AM05 run on tetragonal Sc4As2PSe (P4/mmm) (remark: doubtful: it includes the strain energy of another functional's geometry) finished: Sc4As3Se–Sc4P3Se mixing energy (Pm-3m endmembers as reference) = 6.512 meV/atom